Simulation summary

derived from G0W0 from HSE06 run on CsMgH3 (cesium magnesium hydride) (R-3m) finished: G0W0 correction to the HSE06 band gap = 1.65 eV